First-principles data

formula; system; method; remark; result
Ge vacancy with added H near the interface of pseudomorphic Si0.5Ge0.5 on Si(001); 3.5 Å deep in Si₀.₅Ge₀.₅, measured from interface 1; HSE06; "one site in one model; this method missed its lab check"; "transition level above valence band of Si0.5Ge0.5 (0/-1) 0.32 eV; transition level above valence band of Si0.5Ge0.5 (-1/-2) 0.67 eV"
O vacancy with added NH near the interface of SiO2 on Si0.5Ge0.5(001) strained to Si; 0.3 Å deep in Si₀.₅Ge₀.₅, measured from interface 1; HISS; "one site in one model; one charge is only metastable; the passivant doesn't stay bonded at the defect; its rebonding leaves an atom further out short of a bond; the same calculation in HSE06 missed its lab check"; "transition level above valence band of Si0.5Ge0.5 (0/-1) 3.76 eV; transition level above valence band of Si0.5Ge0.5 (0/-2) 2.35 eV"